Simulation summary

| Formula | Space group | System | Method | Result | lab value |
|---|---|---|---|---|---|
| Ca₅Ag | No. 12 | - | r2SCAN+rVV10 | density of states within about 0.2 eV of the Fermi level 0.966 states/eV per atom | - |
| UAs₂ | No. 129 | (100)-oriented surface, t_film = 3.9 Å | PBEsol | calculated band gap 0.39 eV | bulk UAs2 (P4/nmm): band gap = 0 eV (a metal, no gap) |
| Sc₂Mn₂CSi₂ | No. 139 | (100)-oriented surface, t_film = 7.5 Å | PBEsol | density of states within about 0.2 eV of the Fermi level 0.778 states/eV per atom; spin polarisation near the Fermi level -14.41 %; largest spin moment on one atom 1.575 μB | - |
| HfZrCuSi4 | - | (001) film, about 7 Å thick (on the ordered crystal's own axes), with Ag for the outermost Cu | PBEsol | work function 4.35 eV | - |
| PtSSe | No. 166 | 2D sheet, layer count 4 | HSE06+D3 | cleavage energy 0.37 J/m² | - |
| TaIrZn2 | I-4m2 | neutral Ta-on-Ir antisite, 32-atom cell | HSE06 | calculated gap between filled and empty levels 0.000 eV | - |
| orthorhombic SrSnO₃ | No. 62 | - | HSE06 | calculated widest gap near the Fermi level 3.597 eV; calculated gap between filled and empty levels 3.597 eV | optical gap = 4.06 eV (perovskite) |
| Ca₂BiF | No. 129 | - | SCAN+rVV10 | electron effective mass 0.90 electron masses | - |